Calculated properties

## GePb2C2Sn (I-4m2)
HSE06 results
density of states within about 0.2 eV of the Fermi level: 0.362 states/eV per atom

## monoclinic Bi₃AuCo (P2₁/m, monoclinic)
HISS results
density of states within about 0.2 eV of the Fermi level: 0.309 states/eV per atom

## hexagonal TiTe₂ (P6₃mc, hexagonal), biaxial ε∥ = +3%, (0001) plane
v2-sregTM results
density of states within about 0.2 eV of the Fermi level: 0.496 states/eV per atom

## Cu3Sn (P63/mmc), +1.5% shear strain between [1-100] and [11-20]
r2SCAN results
remark: doubtful
density of states within about 0.2 eV of the Fermi level: 0.277 states/eV per atom

## tetragonal NbBiPb₂O₆ (P4/mmm, tetragonal)
WC results
density of states within about 0.2 eV of the Fermi level: 0.202 states/eV per atom

## monoclinic ZnMo (P2₁/m, monoclinic)
optB88-vdW results
density of states within about 0.2 eV of the Fermi level: 0.457 states/eV per atom
mean Fermi velocity: 4.193 10⁵ m/s

## tetragonal SnGaAg₂ (P4/mmm, tetragonal)
r²SCAN+SOC results
density of states within about 0.2 eV of the Fermi level: 0.303 states/eV per atom
mean Fermi velocity: 12.27 10⁵ m/s

## rhombohedral NiIr₄ (R3̄m, rhombohedral), -3% biaxial (0001) strain at constant perpendicular cell length
r²SCAN+rVV10 results
density of states within about 0.2 eV of the Fermi level: 1.016 states/eV per atom
energy relative to the unstrained cell: 75.51 meV/atom
mean in-plane stress, positive in tension: -32.72 GPa